DFT results

With PBE0-D3(BJ), we obtain for the gas-phase reaction WCl5 + HF → WFCl4 + HCl (remark: not checked against measurements; spin-orbit coupling is treated only roughly; the barrier from the reactants' complex may be much higher) a Δ‡H (one step, 298 K, from separated reactants) of 12.7 kJ/mol and an activation entropy at 298 K and 1 bar for a single step, relative to separated reactants of -141 J/(mol K).

Calculations on an ordered monolayer of the carboxylic acid C9H18O2 (R-COOH → RCOO* + ½ H2, R = octyl) on bare TiN(100) (3.2 molecules per nm², 2 per cell) with BEEF-vdW on rev-vdW-DF2 geometries (remark: this kind of calculation missed its lab check; such changes were mostly too negative) yield a ΔWF upon coating of 0.28 eV.

Calculations on the Si adatom on the MnP-type RhSi(001) surface with Si termination (non-reconstructed surface, lowest-γ termination) with PBEsol + transition-state theory with r2SCAN vibrations (remark: the same calculation in r2SCAN missed its lab check on pure metals' adatoms; its lowest form is Si vacancy plus 2 × Si adatom; a lower form of the defect may exist; this ideal face wouldn't be stable in equilibrium) yield a log10 of the defect diffusivity along [010] in cm²/s at 300 °C of -9.5.

With B2GP-PLYP-D3(BJ)//ωB97X-D3(BJ), we obtain for the gas-phase dissociative ionization e⁻ + Nb(vinyl)F4 → NbF4 + C2H3⁺ + 2 e⁻ (remark: not checked against measurements) a thermodynamic threshold (T = 0 K) of 11.37 eV.

With r2SCAN-D4//ωB97X-D3(BJ), we obtain for the gas-phase ion-pair formation e⁻ + TaO(OMe)2 → TaO(OMe)⁺ + OCH3⁻ + e⁻ (remark: not checked against measurements) a thermodynamic threshold (T = 0 K) of 10.71 eV.

Calculations on the band of the O-H stretch of hydrogen-bonded OH bonded to Ga and In (one mode per cell) on amorphous InGaZnO4 surface with 6.9 OH groups per nm² (cell area 1.2 nm²) with r2SCAN+rVV10 (remark: not checked against measurements; one small patch, and a learned potential made the glass) yield an IR intensity per cell with the field normal to the surface of 9.0 km/mol.

With RPBE//rev-vdW-DF2, we obtain for the CH3CHCHC–NiSi(010) adsorption system (nickel/silicon surface termination, Miller indices in the b < a < c setting) (remark: the same calculation in rev-vdW-DF2 missed its lab check) a ΔEf [CH4(g)/H2(g) reference] of 4.29 eV.

With r2SCAN+rVV10//rev-vdW-DF2, we obtain for the reaction Hacac* → acac* + H* on Si-terminated IrSi(011) (axes b < a < c) (Hacac: acetylacetone (enol), acac: acetylacetonate) (remark: not checked against measurements) an energy of reaction with all species adsorbed separately of -0.65 eV.